Li3InMn4Sn4 (I4mm) / HSE12s / near-Fermi-level density of states (DOS, window half-width ≈ 0.4 eV) 0.294 states/eV per atom / spin polarization ratio near the Fermi energy 26.42 % / maximum site-projected spin moment 4.599 μ_B